LaPdGe2 [Cmcm], (001) surface, 8.8 Å film by HSE -> calculated band gap 0.00 eV
(11-20)-oriented Sr3Ni3Ga4 surface [R3m], t_film = 5.1 Å by r²SCAN -> surface energy 1.04 J/m2
Ni8In [I4/mmm] by PET-OMat-S (machine-learned potential) -> bulk modulus 178 GPa
(001)-oriented V3Zn2N surface [P4_132], t_film = 8.1 Å by r²SCAN+rVV10 -> work function 4.15 eV
Co3Pt5 [P4/mmm], (110) surface, 7.6 Å film by HSEsol (remark: doubtful: the cells may be in different spin or electronic states, so their differences needn't come from the stated change) -> density of states within about 0.2 eV of the Fermi level 0.299 states/eV per atom, spin polarisation near the Fermi level -10.61 %, largest spin moment on one atom 2.540 μB
MnCo3PtNi3 [Pmm2] by r²SCAN -> density of states within about 0.4 eV of the Fermi level 0.808 states/eV per atom, spin polarisation near the Fermi level -60.74 %, largest spin moment on one atom 3.572 μB
KInCl3 [R-3], Ga on the In site (site 2 of 2), site fraction 1/8 by HSE -> calculated widest gap near the Fermi level 3.200 eV, calculated gap between filled and empty levels 3.200 eV
TiCuAl [P-6m2], neutral Ti vacancy, 36-atom cell by GGA-PBEsol -> density of states within about 0.4 eV of the Fermi level 0.779 states/eV per atom
V2Co2Au [P4/mbm], neutral Co-on-vanadium antisite defect, 30-site supercell by r²SCAN+rVV10 (remark: doubtful: the cells may be in different spin or electronic states, so their differences needn't come from the stated change) -> density of states within about 0.4 eV of the Fermi level 0.781 states/eV per atom, spin polarisation near the Fermi level -7.55 %, net spin moment of the cell 1.813 μB, largest spin moment on one atom 1.871 μB
Ca2Pt4ZnSn3 [P-4m2], neutral Sn monovacancy (4-fold site), 30-atom supercell, elemental reference states by HSE (remark: doubtful: it includes the strain energy of another functional's geometry) -> formation energy 2.23 eV
Sc4ZrAg5 [P4/mmm] by PET-OMat-S (machine-learned potential) -> elastic constant C44 43.08 GPa, Poisson's ratio (Hill average) 0.367, longitudinal speed of sound in a polycrystal 4.152 km/s, transverse speed of sound in a polycrystal 1.904 km/s, elastic Debye temperature 234.1 K
Zr3SiO8 [I-42m], F substituting for O (4-fold site), 1 in 32 by HSE -> substitution energy 1.81 eV
Ba2Zn3In4Sn [P-4m2], neutral In vacancy (site 1 of 3), 30-atom cell by HISS -> density of states within about 0.4 eV of the Fermi level 0.315 states/eV per atom
Rh5Ge7 [I4mm], neutral Rh monovacancy (5-fold site), Ge-rich limit, 36-atom supercell by GGA-PBEsol -> formation energy 1.85 eV
TiIrCoAl [P4mm] by r²SCAN -> volume 13.2 Å³/atom
(110)-oriented CaMgAgGa surface [F-43m], t_film = 12.2 Å by vdW-DF3-opt2 -> work function 3.60 eV